First-principles data

We ran DFT (PBE) on Ti2NbVSe8 (Pmmm) and found that its average volume per atom is 22.8 A^3/atom. When NiLa2GeO6 (P4/mmm) is calculated with DFT (LDA) (remark: doubtful), the highest spin moment of any atom is 0.460 Bohr magnetons. When GdInN2 (gadolinium indium nitride) (R-3m) ((0001) in-plane biaxial strain of +2%) is calculated with DFT (r2SCAN), the highest spin moment of any atom is 6.752 Bohr magnetons. When ScGa2AlO6 (scandium gallium aluminum oxide) (P-6m2) is calculated with r²SCAN+rVV10, the C13 is 99.76 GPa, the C33 is 342.7 GPa, the C44 is 88.91 GPa, the Poisson's ratio (Hill) is 0.368, the longitudinal wave velocity of the polycrystalline aggregate is 7.604 km/s and the shear sound speed (polycrystalline) is 3.477 km/s. When Sr2ScTaO6 (strontium scandium tantalum oxide) (P4/mmm) (strained +3.6% in shear between [110] and [001]) is calculated with DFT (PBEsol) (remark: doubtful), the electron effective mass is 0.44 m0. When W2MoReSe8 (P3m1) is calculated with PBE+D3(BJ), the magnetization M is 0.02 μ_B/atom. We ran DFT (PBE) on β-Y2Si2O7 (C2/m) (+1% uniaxial strain along [001]) and found that its strain energy per atom is 0.473 meV per atom and its uniaxial stress σ (positive in tension) is 1.216 GPa. We ran SevenNet-0 (machine-learned potential) on PbZnTe2 (lead zinc telluride) (I4/mcm) (at a pressure of 3 GPa) and found that its average volume per atom is 27.4 A^3/atom. When ordered Ta0.5Nb0.5C (C2/m) (atomic ordering with R-3m symmetry) is calculated with DFT (PBE), the density is 11.02 g/cm³ and the mean distance to the closest neighbouring atom is 2.231 Å. We ran DFT (r2SCAN) on TiNbWC3 (titanium niobium tungsten carbide) (P3m1) and found that its E_f is -0.56 eV per atom. We ran DFT (r2SCAN) on SnZn3O4 (tin zinc oxide) (C2/m) and found that its wavenumber of the lowest-lying optical phonon at the Brillouin zone centre (negative if imaginary) is -136.9 cm-1. We ran rigid-ion Morse (force field) on BaAl2SnO6 (barium aluminum tin oxide) (R32) and found that its average volume per atom is 11.1 A^3/atom.